Computed values

- Zr2ZnAl (space group Amm2, no. 38), (010) facet, 8.4 Å thick: DFT-PBEsol E_vac − E_F 3.4 eV